Computed values

r²SCAN+rVV10 predicts that the (110) face of CuBe₂GaTe₄ (I4̄, no. 82) (remark: may be polar) has a surface energy σ of 0.60 J m⁻². r²SCAN gives the (112) face of Na₂HgGeTe₄ (I4̄, no. 82) a surface energy σ of 0.24 J m⁻². r²SCAN+rVV10 predicts that the (332) face of Ca₄S₃ (I4̄3d, no. 220) has a surface energy σ of 0.40 J m⁻². r²SCAN gives the (010) face of orthorhombic CaTa₂O₆ a surface energy σ of 1.10 J m⁻².